Simulation summary

[r2SCAN] monoclinic ScTa(PO4)2(SO4) (Cc): Bader partial charge averaged over Sc sites = 2.25 e, Bader partial charge averaged over Ta sites = 3.14 e, Bader partial charge averaged over P sites = 3.91 e, Bader partial charge averaged over S sites = 4.17 e, Bader partial charge averaged over O sites = -1.45 e
[r2SCAN] monoclinic magnesium vanadium iridium antimonide MgV2Ir3Sb3 (Cc): electric field gradient Vzz at Mg = -0.34 ×10²¹ V/m², asymmetry parameter η of the Mg EFG tensor = 0.32, Mg NQCC (absolute value) = 1.65 MHz, highest Mg NQR frequency = 0.487 MHz
[HSE06] La6PuO12 (R-3): calculated lowest direct bandgap = 2.77 eV
[r2SCAN] monoclinic copper indium hafnium sulfide CuInHfS3 (P2_1/m): m*_DOS (electrons) = 1.4 m₀, effective density of states for electrons at T = 300 K = 4e+19 per cm³, energy distance from the lowest conduction band to the next = 0.21 eV, mh = 1.4 m₀, mh* (DOS) = 3.0 m₀, effective DOS Nv (T = 300 K) = 1.3e+20 per cm³
[r²SCAN+U] monoclinic Fe3Sb(PO4)4 (Pm): single-crystal elastic constant C44 = 43.1 GPa, single-crystal elastic constant C55 = 36.1 GPa, single-crystal elastic constant C66 = 34.8 GPa, single-crystal elastic constant C15 = -8.4 GPa, single-crystal elastic constant C25 = 8.8 GPa, single-crystal elastic constant C35 = -4.7 GPa
[r2SCAN] monoclinic Sc6C2NS2 (C2/m): S 3p electron count per atom (filled states) = 4.8, normalized first moment of the occupied S 3p projected density of states about EF = -4.90 eV
[r²SCAN+U] triclinic Co2Fe3V(PO4)6 (P1): total magnetic moment per atom = 0.03 Bohr magnetons per atom
[r²SCAN+rVV10] monoclinic rubidium thallium niobium bromide RbTlNbBr6 (C2/c): calculated E_gap = 0.34 eV